Simulation summary

We ran r2SCAN+rVV10 on TaO2I (Cmcm) and found that its lowest optic-mode frequency ω_opt,min is 37 cm⁻¹ and its highest phonon frequency at Γ with the non-analytical term correction is 806 cm⁻¹.
When LiCaLaSe3 (Imm2) is calculated with r2SCAN+rVV10, the lowest optic-mode frequency ω_opt,min is 61 cm⁻¹, the highest phonon frequency at Γ with the non-analytical term correction is 263 cm⁻¹ and the ν(Li) for oscillation in unison with its own images is 150 cm⁻¹.
When w-BN (P63mc) is calculated with r2SCAN+D4, the lowest optic-mode frequency ω_opt,min is 488 cm⁻¹, the highest phonon frequency at Γ with the non-analytical term correction is 1307 cm⁻¹ and the total bandwidth of hyperbolic dispersion is 45 cm⁻¹.
When TlBiTi2O6 (P4/mmm) is calculated with r2SCAN+rVV10, the lowest optic-mode frequency ω_opt,min is -26 cm⁻¹ and the highest phonon frequency at Γ with the non-analytical term correction is 996 cm⁻¹.
We ran r2SCAN+rVV10 on Tl2CdSnTe4 (I-42m) and found that its lowest optic-mode frequency ω_opt,min is 25 cm⁻¹, its highest phonon frequency at Γ with the non-analytical term correction is 194 cm⁻¹ and its ν(Tl) for oscillation in unison with its own images is 38 cm⁻¹.
When thallium magnesium chloride (Pnma) is calculated with r2SCAN+rVV10, the lowest optic-mode frequency ω_opt,min is 23 cm⁻¹, the highest phonon frequency at Γ with the non-analytical term correction is 340 cm⁻¹, the total bandwidth of hyperbolic dispersion is 32 cm⁻¹ and the frequency of the softest polar mode is 34 cm⁻¹.
When Rb2ZrSe3 (Cmcm) is calculated with r2SCAN+rVV10, the lowest optic-mode frequency ω_opt,min is 12 cm⁻¹, the highest phonon frequency at Γ with the non-analytical term correction is 315 cm⁻¹ and the total bandwidth of hyperbolic dispersion is 148 cm⁻¹.
We ran r2SCAN+rVV10 on CsYCdSe3 (Cmcm) and found that its lowest optic-mode frequency ω_opt,min is 40 cm⁻¹, its highest phonon frequency at Γ with the non-analytical term correction is 225 cm⁻¹, its total bandwidth of hyperbolic dispersion is 102 cm⁻¹ and its frequency of the softest polar mode is 55 cm⁻¹.